First-principles data

MgZnSc4Se8 (magnesium zinc scandium selenide) [No. 216] / LDA (remark: doubtful: it includes the strain energy of another functional's geometry) / mixing energy relative to MgSc2Se4 and ZnSc2Se4 in the I41/amd structure: 4.192 meV atom⁻¹